First-principles data

| crystal | symmetry | theory | volume per atom [A^3/atom] |
|---|---|---|---|
| Ra2GeO4 | I4/mmm | PET-MAD-S 1.6 (machine-learned potential) | 16.0 |